calcite-type ScBO3
functional: r2SCAN shifted to the HSE06 gap
photon energy hν at the 1 per micron onset of direct absorption: 6.33 eV
calculated offset of the absorption onset above the band gap: 0.03 eV
photon energy hν at the 10 per micron onset of direct absorption: 6.79 eV
direct contribution to the absorption coefficient at 589 nm: 0.00 per μm
η_max of an ideal 0.5 μm thick solar cell (direct transitions only): 0.0 %

GdTa3O9 (space group P21/m)
functional: r2SCAN shifted to the HSE06 gap
photon energy hν at the 1 per micron onset of direct absorption: 5.06 eV
calculated offset of the absorption onset above the band gap: 0.17 eV
photon energy hν at the 10 per micron onset of direct absorption: 5.20 eV
direct contribution to the absorption coefficient at 589 nm: 0.00 per μm
η_max of an ideal 0.5 μm thick solar cell (direct transitions only): 0.0 %

RaSiO3 (space group P212121)
functional: r2SCAN shifted to the HSE06 gap
photon energy hν at the 1 per micron onset of direct absorption: 6.45 eV
calculated offset of the absorption onset above the band gap: 0.69 eV
photon energy hν at the 10 per micron onset of direct absorption: 7.26 eV
direct contribution to the absorption coefficient at 589 nm: 0.00 per μm
η_max of an ideal 0.5 μm thick solar cell (direct transitions only): 0.0 %

CsLiUCl5 (space group C2/c)
functional: r2SCAN+U shifted to the HSE06 gap
photon energy hν at the 1 per micron onset of direct absorption: 3.10 eV
calculated offset of the absorption onset above the band gap: 0.02 eV
photon energy hν at the 10 per micron onset of direct absorption: 3.18 eV
direct contribution to the absorption coefficient at 589 nm: 0.00 per μm
η_max of an ideal 0.5 μm thick solar cell (direct transitions only): 3.4 %

AgBi(CO3)2 (space group C2/c)
functional: r2SCAN shifted to the HSE06 gap
photon energy hν at the 1 per micron onset of direct absorption: 4.76 eV
calculated offset of the absorption onset above the band gap: 0.29 eV
photon energy hν at the 10 per micron onset of direct absorption: 5.64 eV
direct contribution to the absorption coefficient at 589 nm: 0.00 per μm
η_max of an ideal 0.5 μm thick solar cell (direct transitions only): 0.0 %

Ac2ScVO6 (space group P21/c)
functional: r2SCAN+U shifted to the HSE06 gap
photon energy hν at the 1 per micron onset of direct absorption: 3.10 eV
calculated offset of the absorption onset above the band gap: 0.33 eV
photon energy hν at the 10 per micron onset of direct absorption: 4.87 eV
direct contribution to the absorption coefficient at 589 nm: 0.00 per μm
η_max of an ideal 0.5 μm thick solar cell (direct transitions only): 2.5 %

RbYbCoO3 (space group Cmcm)
functional: r2SCAN+U shifted to the HSE06 gap
photon energy hν at the 1 per micron onset of direct absorption: 3.64 eV
calculated offset of the absorption onset above the band gap: 0.07 eV
photon energy hν at the 10 per micron onset of direct absorption: 3.90 eV
direct contribution to the absorption coefficient at 589 nm: 0.00 per μm
η_max of an ideal 0.5 μm thick solar cell (direct transitions only): 0.7 %

36H-SiC (space group P3m1)
functional: r2SCAN shifted to the HSE06 gap
photon energy hν at the 1 per micron onset of direct absorption: 4.57 eV
calculated offset of the absorption onset above the band gap: 1.85 eV
photon energy hν at the 10 per micron onset of direct absorption: 5.51 eV
direct contribution to the absorption coefficient at 589 nm: 0.00 per μm
η_max of an ideal 0.5 μm thick solar cell (direct transitions only): 0.0 %

CaBiF5 (space group C2/c)
functional: r2SCAN shifted to the HSE06 gap+SOC
photon energy hν at the 1 per micron onset of direct absorption: 4.69 eV
calculated offset of the absorption onset above the band gap: 0.00 eV
photon energy hν at the 10 per micron onset of direct absorption: 4.85 eV
direct contribution to the absorption coefficient at 589 nm: 0.00 per μm
η_max of an ideal 0.5 μm thick solar cell (direct transitions only): 0.0 %

C12H20O2 (space group P21)
functional: r2SCAN+rVV10 shifted to the HSE06 gap
photon energy hν at the 1 per micron onset of direct absorption: 5.79 eV
calculated offset of the absorption onset above the band gap: 0.01 eV
photon energy hν at the 10 per micron onset of direct absorption: 5.91 eV
direct contribution to the absorption coefficient at 589 nm: 0.00 per μm
η_max of an ideal 0.5 μm thick solar cell (direct transitions only): 0.0 %

FrLi3Cl4 (space group Cmcm)
functional: r2SCAN shifted to the HSE06 gap
photon energy hν at the 1 per micron onset of direct absorption: 6.66 eV
calculated offset of the absorption onset above the band gap: 0.12 eV
photon energy hν at the 10 per micron onset of direct absorption: 7.52 eV
direct contribution to the absorption coefficient at 589 nm: 0.00 per μm
η_max of an ideal 0.5 μm thick solar cell (direct transitions only): 0.0 %

Co2B2O5 (space group P-1)
functional: r2SCAN+U shifted to the HSE06 gap
photon energy hν at the 1 per micron onset of direct absorption: 4.76 eV
calculated offset of the absorption onset above the band gap: 0.24 eV
photon energy hν at the 10 per micron onset of direct absorption: 5.94 eV
direct contribution to the absorption coefficient at 589 nm: 0.00 per μm
η_max of an ideal 0.5 μm thick solar cell (direct transitions only): 0.0 %

NaBe2GaF8 (space group C2/m)
functional: r2SCAN shifted to the HSE06 gap
photon energy hν at the 1 per micron onset of direct absorption: 8.55 eV
calculated offset of the absorption onset above the band gap: 0.46 eV
photon energy hν at the 10 per micron onset of direct absorption: 9.81 eV
direct contribution to the absorption coefficient at 589 nm: 0.00 per μm
η_max of an ideal 0.5 μm thick solar cell (direct transitions only): 0.0 %

CaZn(AsO4)(OH) (space group P212121)
functional: r2SCAN shifted to the HSE06 gap
photon energy hν at the 1 per micron onset of direct absorption: 5.74 eV
calculated offset of the absorption onset above the band gap: 0.87 eV
photon energy hν at the 10 per micron onset of direct absorption: 6.45 eV
direct contribution to the absorption coefficient at 589 nm: 0.00 per μm
η_max of an ideal 0.5 μm thick solar cell (direct transitions only): 0.0 %

SrC2O2N2 (space group R3c)
functional: r2SCAN shifted to the HSE06 gap
photon energy hν at the 1 per micron onset of direct absorption: 5.70 eV
calculated offset of the absorption onset above the band gap: 0.32 eV
photon energy hν at the 10 per micron onset of direct absorption: 6.17 eV
direct contribution to the absorption coefficient at 589 nm: 0.00 per μm
η_max of an ideal 0.5 μm thick solar cell (direct transitions only): 0.0 %

RbU3O9 (space group Cmmm)
functional: r2SCAN+U shifted to the HSE06 gap
photon energy hν at the 1 per micron onset of direct absorption: 4.06 eV
calculated offset of the absorption onset above the band gap: 1.25 eV
photon energy hν at the 10 per micron onset of direct absorption: 4.20 eV
direct contribution to the absorption coefficient at 589 nm: 0.00 per μm
η_max of an ideal 0.5 μm thick solar cell (direct transitions only): 1.1 %

mullite-type Bi2Fe4O9
functional: r2SCAN+U shifted to the HSE06 gap
photon energy hν at the 1 per micron onset of direct absorption: 3.72 eV
calculated offset of the absorption onset above the band gap: 0.13 eV
photon energy hν at the 10 per micron onset of direct absorption: 4.07 eV
direct contribution to the absorption coefficient at 589 nm: 0.00 per μm
η_max of an ideal 0.5 μm thick solar cell (direct transitions only): 0.5 %

Na2Ti2Si2O9 (space group Pbcn)
functional: r2SCAN shifted to the HSE06 gap
photon energy hν at the 1 per micron onset of direct absorption: 5.16 eV
calculated offset of the absorption onset above the band gap: 0.07 eV
photon energy hν at the 10 per micron onset of direct absorption: 5.18 eV
direct contribution to the absorption coefficient at 589 nm: 0.00 per μm
η_max of an ideal 0.5 μm thick solar cell (direct transitions only): 0.0 %

FrGeF5 (space group Imma)
functional: r2SCAN shifted to the HSE06 gap
photon energy hν at the 1 per micron onset of direct absorption: 8.37 eV
calculated offset of the absorption onset above the band gap: 0.63 eV
photon energy hν at the 10 per micron onset of direct absorption: 8.90 eV
direct contribution to the absorption coefficient at 589 nm: 0.00 per μm
η_max of an ideal 0.5 μm thick solar cell (direct transitions only): 0.0 %

RbCuCdS2 (space group Cmme)
functional: r2SCAN+rVV10 shifted to the HSE06 gap
photon energy hν at the 1 per micron onset of direct absorption: 3.74 eV
calculated offset of the absorption onset above the band gap: 0.67 eV
photon energy hν at the 10 per micron onset of direct absorption: 4.16 eV
direct contribution to the absorption coefficient at 589 nm: 0.00 per μm
η_max of an ideal 0.5 μm thick solar cell (direct transitions only): 0.5 %

Hf3SiO8 (space group I-42m)
functional: r2SCAN shifted to the HSE06 gap
photon energy hν at the 1 per micron onset of direct absorption: 6.58 eV
calculated offset of the absorption onset above the band gap: 0.27 eV
photon energy hν at the 10 per micron onset of direct absorption: 6.79 eV
direct contribution to the absorption coefficient at 589 nm: 0.00 per μm
η_max of an ideal 0.5 μm thick solar cell (direct transitions only): 0.0 %

RbHBrF (space group Cm)
functional: r2SCAN+rVV10 shifted to the HSE06 gap
photon energy hν at the 1 per micron onset of direct absorption: 6.00 eV
calculated offset of the absorption onset above the band gap: 0.11 eV
photon energy hν at the 10 per micron onset of direct absorption: 6.82 eV
direct contribution to the absorption coefficient at 589 nm: 0.00 per μm
η_max of an ideal 0.5 μm thick solar cell (direct transitions only): 0.0 %

Rb2KZnCl5 (space group I4/mcm)
functional: r2SCAN+rVV10 shifted to the HSE06 gap
photon energy hν at the 1 per micron onset of direct absorption: 5.86 eV
calculated offset of the absorption onset above the band gap: 0.11 eV
photon energy hν at the 10 per micron onset of direct absorption: 6.92 eV
direct contribution to the absorption coefficient at 589 nm: 0.00 per μm
η_max of an ideal 0.5 μm thick solar cell (direct transitions only): 0.0 %

monoclinic Bi4Ti3O12
functional: r2SCAN shifted to the HSE06 gap
photon energy hν at the 1 per micron onset of direct absorption: 4.16 eV
calculated offset of the absorption onset above the band gap: 0.33 eV
photon energy hν at the 10 per micron onset of direct absorption: 4.55 eV
direct contribution to the absorption coefficient at 589 nm: 0.00 per μm
η_max of an ideal 0.5 μm thick solar cell (direct transitions only): 0.0 %